crystal  case  functional  remark  infrared intensity (per cell, summed over both in-plane directions) [km/mol]
α-cristobalite SiO2(101) surface with 4.9 single silanol groups per nm²  band of the C-C stretch of CH3 bonded to C (mixed with the rock of CH3 bonded to C; the lower in wavenumber of 2 such; 3 modes per cell) at the reacting site after the step O-H* + Hf(OEt)4 → O-Hf(OEt)3* + EtOH, 1.6 nm² cell  PBEsol  not checked against measurements; the product may have lower forms; rough, from few k-points  140